Simulation summary

r²SCAN + SOC predicts that conduction electrons in AlZn2CuTe4 (I-42m, tetragonal) has a thermoelectric power at 900 K and a carrier density of 1e+18 cm⁻³ of -576 uV/K, a thermoelectric power at 900 K and a carrier density of 1e+19 cm⁻³ of -386 uV/K, a thermoelectric power at 900 K and a carrier density of 1e+20 cm⁻³ of -230 uV/K and a thermoelectric power at 900 K and a carrier density of 1e+21 cm⁻³ of -125 uV/K. r²SCAN + SOC gives electrons in Sr2BiV3O11 (P-1) (remark: The electrons are so heavy that they may hop rather than move in bands, which the calculation assumes) a thermoelectric power at 900 K and a carrier density of 1e+18 cm⁻³ of -781 uV/K, a thermoelectric power at 900 K and a carrier density of 1e+19 cm⁻³ of -582 uV/K, a thermoelectric power at 900 K and a carrier density of 1e+20 cm⁻³ of -384 uV/K and a thermoelectric power at 900 K and a carrier density of 1e+21 cm⁻³ of -180 uV/K. HSE06 + SOC predicts that hole transport in usovite (Al2MgCaBa2F14) (remark: The holes are so heavy that they may hop rather than move in bands, which the calculation assumes) has a thermoelectric power at 900 K and a carrier density of 1e+18 cm⁻³ of 838 uV/K, a thermoelectric power at 900 K and a carrier density of 1e+19 cm⁻³ of 640 uV/K, a thermoelectric power at 900 K and a carrier density of 1e+20 cm⁻³ of 441 uV/K and a thermoelectric power at 900 K and a carrier density of 1e+21 cm⁻³ of 241 uV/K. r²SCAN + SOC predicts that electrons in CoSc7Br12 (R-3) (remark: The undoped crystal's own electrons and holes change the coefficient by 10 μV/K or more up to 10²⁰ per cm³ at 300 K, up to 10²¹ at 600 K and up to 10²¹ at 900 K, and the second set's often at heavier doping and lower temperature too. Those values, of which some even have their sign reversed, hang on the gap, and on giving electrons and holes the same relaxation time. r2SCAN usually makes a gap too narrow. HSE06 gives these bands a gap of 0.64 eV; The electrons are so heavy that they may hop rather than move in bands, which the calculation assumes) has a thermoelectric power at 900 K and a carrier density of 1e+18 cm⁻³ of 128 uV/K, a thermoelectric power at 900 K and a carrier density of 1e+19 cm⁻³ of 128 uV/K, a thermoelectric power at 900 K and a carrier density of 1e+20 cm⁻³ of 123 uV/K and a thermoelectric power at 900 K and a carrier density of 1e+21 cm⁻³ of 52 uV/K. r²SCAN + SOC gives conduction electrons in InSr2SbO6 (P21/c, monoclinic) a thermoelectric power at 900 K and a carrier density of 1e+18 cm⁻³ of -511 uV/K, a thermoelectric power at 900 K and a carrier density of 1e+19 cm⁻³ of -315 uV/K and a thermoelectric power at 900 K and a carrier density of 1e+20 cm⁻³ of -137 uV/K. HSE06 + SOC gives hole transport in SnP2Se3S3 (R3, rhombohedral) a thermoelectric power at 900 K and a carrier density of 1e+18 cm⁻³ of 729 uV/K, a thermoelectric power at 900 K and a carrier density of 1e+19 cm⁻³ of 532 uV/K, a thermoelectric power at 900 K and a carrier density of 1e+20 cm⁻³ of 334 uV/K and a thermoelectric power at 900 K and a carrier density of 1e+21 cm⁻³ of 138 uV/K. r²SCAN + SOC gives electrons in BaSr3Ti4O12 (P4/mmm) a thermoelectric power at 900 K and a carrier density of 1e+18 cm⁻³ of -757 uV/K, a thermoelectric power at 900 K and a carrier density of 1e+19 cm⁻³ of -559 uV/K, a thermoelectric power at 900 K and a carrier density of 1e+20 cm⁻³ of -362 uV/K and a thermoelectric power at 900 K and a carrier density of 1e+21 cm⁻³ of -172 uV/K. HSE06 + SOC predicts that holes in CaLa2S2F4 (I4/mmm) has a thermoelectric power at 900 K and a carrier density of 1e+18 cm⁻³ of 703 uV/K, a thermoelectric power at 900 K and a carrier density of 1e+19 cm⁻³ of 505 uV/K, a thermoelectric power at 900 K and a carrier density of 1e+20 cm⁻³ of 314 uV/K and a thermoelectric power at 900 K and a carrier density of 1e+21 cm⁻³ of 163 uV/K. r²SCAN + SOC gives conduction electrons in AgBaSb (P63/mmc, hexagonal) (remark: The undoped crystal's own electrons and holes change the coefficient by 10 μV/K or more up to 10¹⁸ per cm³ at 300 K, up to 10¹⁹ at 600 K and up to 10²⁰ at 900 K, and the second set's often at heavier doping and lower temperature too. Those values, of which some even have their sign reversed, hang on the gap, and on giving electrons and holes the same relaxation time. r2SCAN usually makes a gap too narrow. HSE06 gives these bands a gap of 0.33 eV) a thermoelectric power at 900 K and a carrier density of 1e+18 cm⁻³ of 9 uV/K, a thermoelectric power at 900 K and a carrier density of 1e+19 cm⁻³ of -50 uV/K, a thermoelectric power at 900 K and a carrier density of 1e+20 cm⁻³ of -233 uV/K and a thermoelectric power at 900 K and a carrier density of 1e+21 cm⁻³ of -129 uV/K. HSE06 + SOC gives hole transport in Sr5BaO6 (C2/m, monoclinic) a thermoelectric power at 900 K and a carrier density of 1e+18 cm⁻³ of 832 uV/K, a thermoelectric power at 900 K and a carrier density of 1e+19 cm⁻³ of 634 uV/K, a thermoelectric power at 900 K and a carrier density of 1e+20 cm⁻³ of 436 uV/K and a thermoelectric power at 900 K and a carrier density of 1e+21 cm⁻³ of 240 uV/K. HSE06 + SOC predicts that hole transport in BaSbSe2F (P-1, triclinic) has a thermoelectric power at 900 K and a carrier density of 1e+18 cm⁻³ of 767 uV/K, a thermoelectric power at 900 K and a carrier density of 1e+19 cm⁻³ of 569 uV/K, a thermoelectric power at 900 K and a carrier density of 1e+20 cm⁻³ of 370 uV/K and a thermoelectric power at 900 K and a carrier density of 1e+21 cm⁻³ of 170 uV/K. r²SCAN + SOC gives conduction electrons in B6C (R-3m, rhombohedral) (remark: The undoped crystal's own electrons and holes change the coefficient by 10 μV/K or more up to 10²⁰ per cm³ at 300 K, up to 10²⁰ at 600 K and up to 10²¹ at 900 K, and the second set's often at heavier doping and lower temperature too. Those values, of which some even have their sign reversed, hang on the overlap, and on giving electrons and holes the same relaxation time. r2SCAN can close a real gap) a thermoelectric power at 900 K and a carrier density of 1e+18 cm⁻³ of 36 uV/K, a thermoelectric power at 900 K and a carrier density of 1e+19 cm⁻³ of 36 uV/K, a thermoelectric power at 900 K and a carrier density of 1e+20 cm⁻³ of 30 uV/K and a thermoelectric power at 900 K and a carrier density of 1e+21 cm⁻³ of -27 uV/K. HSE06 + SOC predicts that conduction electrons in HfBaOS2 (P4/mmm, tetragonal) has a thermoelectric power at 900 K and a carrier density of 1e+18 cm⁻³ of -537 uV/K, a thermoelectric power at 900 K and a carrier density of 1e+19 cm⁻³ of -340 uV/K and a thermoelectric power at 900 K and a carrier density of 1e+20 cm⁻³ of -160 uV/K. r²SCAN + SOC predicts that holes in Ba(BF4)2 (C2/m) (remark: The holes are so heavy that they may hop rather than move in bands, which the calculation assumes) has a thermoelectric power at 900 K and a carrier density of 1e+18 cm⁻³ of 933 uV/K, a thermoelectric power at 900 K and a carrier density of 1e+19 cm⁻³ of 735 uV/K, a thermoelectric power at 900 K and a carrier density of 1e+20 cm⁻³ of 537 uV/K and a thermoelectric power at 900 K and a carrier density of 1e+21 cm⁻³ of 340 uV/K. r²SCAN + SOC predicts that electrons in SrP3 (C2/m) (remark: The undoped crystal's own electrons and holes change the coefficient by 10 μV/K or more up to 10¹⁸ per cm³ at 600 K and up to 10¹⁹ at 900 K, and the second set's often at heavier doping and lower temperature too. Those values hang on the gap, and on giving electrons and holes the same relaxation time. r2SCAN usually makes a gap too narrow. HSE06 gives these bands a gap of 0.96 eV) has a thermoelectric power at 900 K and a carrier density of 1e+18 cm⁻³ of -148 uV/K, a thermoelectric power at 900 K and a carrier density of 1e+19 cm⁻³ of -339 uV/K, a thermoelectric power at 900 K and a carrier density of 1e+20 cm⁻³ of -234 uV/K and a thermoelectric power at 900 K and a carrier density of 1e+21 cm⁻³ of -80 uV/K. HSE06 + SOC gives holes in NaMgBO3 (C2/c) a thermoelectric power at 900 K and a carrier density of 1e+18 cm⁻³ of 774 uV/K, a thermoelectric power at 900 K and a carrier density of 1e+19 cm⁻³ of 576 uV/K, a thermoelectric power at 900 K and a carrier density of 1e+20 cm⁻³ of 378 uV/K and a thermoelectric power at 900 K and a carrier density of 1e+21 cm⁻³ of 188 uV/K.